Crystal; Symmetry; Case; Theory; Remark; Result
Mg₂Ir₂Si; P4/mbm; -; r²SCAN; -; "lattice parameter a 6.103 angstrom; lattice parameter c 4.357 angstrom; calculated density 9.437 g/cm3; average nearest-neighbor distance ⟨d_NN⟩ 2.480 angstrom; minimum atomic pair distance r_min 2.327 angstrom"
Ta₄Nb; I4/m; -; r²SCAN; -; "lattice parameter a 7.386 angstrom; lattice parameter c 3.307 angstrom; calculated density 15.03 g/cm3; average nearest-neighbor distance ⟨d_NN⟩ 2.840 angstrom; minimum atomic pair distance r_min 2.840 angstrom"
LaRhSi₂; C2/c; K_La, 1 in 8; r²SCAN; -; "lattice parameter a 4.378 angstrom; unit-cell parameter b 16.99 angstrom; lattice parameter c 4.173 angstrom; mean dopant-site bond length (CN = 15) 3.326 angstrom; volumetric strain based on volume per atom 0.272 %"
PbCd₅S₆; Pm; P_S (site 1 of 6), 1 in 12; r²SCAN; -; "lattice parameter a 7.326 angstrom; unit-cell parameter b 4.224 angstrom; lattice parameter c 10.39 angstrom; mean dopant-site bond length (CN = 4) 2.478 angstrom; volumetric strain based on volume per atom 1.535 %"
RhPtAg; P4/nmm; -; r²SCAN; -; "lattice parameter a 2.759 angstrom; lattice parameter c 12.07 angstrom"
BiSb₃Se₆; Cm; Ge_Sb (site 3 of 3), 1 in 9; r2SCAN+rVV10; -; "lattice parameter a 6.954 angstrom; unit-cell parameter b 4.042 angstrom; lattice parameter c 19.45 angstrom; mean dopant-site bond length (CN = 6) 2.825 angstrom; volumetric strain based on volume per atom -2.006 %"
Pd2NiAu; P4/mmm; -; r²SCAN; -; "lattice parameter a 2.826 angstrom; lattice parameter c 7.306 angstrom"
NbCu₂; Immm; -; r²SCAN; -; "lattice parameter a 2.617 angstrom; unit-cell parameter b 3.977 angstrom; lattice parameter c 7.911 angstrom; calculated density 8.873 g/cm3; average nearest-neighbor distance ⟨d_NN⟩ 2.612 angstrom; average distance from Nb to its 12 nearest neighbors 2.694 angstrom"
Mg₃RhPt₂; P3̄m1; Ca_Mg (next to 4 Pt and 4 Rh), 1 in 24; r²SCAN; -; "lattice parameter a 4.424 angstrom; lattice parameter c 10.82 angstrom; mean dopant-site bond length (CN = 8) 2.792 angstrom; volumetric strain based on volume per atom 1.369 %"
Cd₇S₃SeTe₃; Cm; Sb_Te (site 1 of 3), 1 in 9; r²SCAN; -; "lattice parameter a 7.562 angstrom; unit-cell parameter b 4.366 angstrom; lattice parameter c 25.41 angstrom; mean dopant-site bond length (CN = 4) 2.747 angstrom; volumetric strain based on volume per atom -0.213 %"
GeSi₄C₄Sn; Cm; Ga_Ge, 1 in 5; r²SCAN; -; "lattice parameter a 5.575 angstrom; unit-cell parameter b 17.85 angstrom; lattice parameter c 3.107 angstrom; mean dopant-site bond length (CN = 4) 2.527 angstrom; volumetric strain based on volume per atom -0.057 %"
TiPdGe; P6̄m2; -; r²SCAN; -; "lattice parameter a 4.283 angstrom; lattice parameter c 2.903 angstrom"
Ba2Ga3Si; Fmmm; Ge substituting for Si, 1 in 4; r²SCAN; -; "lattice parameter a 8.692 angstrom; unit-cell parameter b 10.27 angstrom; lattice parameter c 15.04 angstrom; mean dopant-site bond length (CN = 3) 2.541 angstrom; volumetric strain based on volume per atom 0.408 %"
Fe2Al3; I4/mmm; -; GGA-PBEsol; -; "lattice parameter a 2.914 angstrom; lattice parameter c 14.24 angstrom; calculated density 5.292 g/cm3; average nearest-neighbor distance ⟨d_NN⟩ 2.427 angstrom; minimum atomic pair distance r_min 2.407 angstrom"
PdAgTl₂Cl₆; Fm3̄m; Pb_Tl, 1 in 8; r²SCAN; -; "lattice parameter a 10.01 angstrom; mean dopant-site bond length (CN = 12) 3.374 angstrom; volumetric strain based on volume per atom 0.065 %"
Bi₂Se₂ClI; P3m1; -; r2SCAN+D3(BJ); -; "lattice parameter a 4.164 angstrom; lattice parameter c 12.88 angstrom"
Rb₂AcLaSe₄; P2/m; Ba_La, 1 in 4; r²SCAN; -; "lattice parameter a 7.901 angstrom; unit-cell parameter b 4.572 angstrom; lattice parameter c 8.423 angstrom; mean dopant-site bond length (CN = 6) 3.265 angstrom; volumetric strain based on volume per atom 1.729 %"
CoZnO₂; Pc; H_O (next to 3 Co and 1 Zn), 1 in 16; GGA-PBEsol; -; "lattice parameter a 3.144 angstrom; unit-cell parameter b 5.534 angstrom; lattice parameter c 5.941 angstrom; mean dopant-site bond length (CN = 4) 1.746 angstrom; volumetric strain based on volume per atom -2.934 %"
MnPd₉Au₂; P4/mmm; Cd_Au, 1 in 8; r²SCAN; -; "lattice parameter a 3.941 angstrom; lattice parameter c 11.85 angstrom; mean dopant-site bond length (CN = 12) 2.809 angstrom; volumetric strain based on volume per atom 0.147 %"
MgCd2Zn3S6; P3m1; -; r²SCAN; -; "lattice parameter a 3.944 angstrom; lattice parameter c 19.54 angstrom"
CuHf₂Bi₃; P4̄m2; Zn_Cu, 1 in 4; r²SCAN; -; "lattice parameter a 4.030 angstrom; lattice parameter c 8.738 angstrom; mean dopant-site bond length (CN = 8) 2.964 angstrom; volumetric strain based on volume per atom 0.463 %"
Ag₂In₅; I4/mmm; Cd_In (site 2 of 3), 1 in 25; r²SCAN; doubtful: the k-mesh, or the interpolation on it, may be too coarse; "lattice parameter a 3.209 angstrom; lattice parameter c 31.49 angstrom"
Mg₄La₂PtCu; Amm2; -; r²SCAN; -; "lattice parameter a 8.225 angstrom; unit-cell parameter b 4.401 angstrom; lattice parameter c 10.36 angstrom"
Ge3AsO4F3; R3; -; r2SCAN+rVV10; -; "lattice parameter a 11.51 angstrom; lattice parameter c 4.590 angstrom; calculated density 3.913 g/cm3; average nearest-neighbor distance ⟨d_NN⟩ 1.800 angstrom; average distance from As to its 3 nearest neighbors 1.695 angstrom"